Simulation summary

- Cu2 Hf1 S2 Se1 (C2/m): HSE calculated minimum direct energy gap 1.893 eV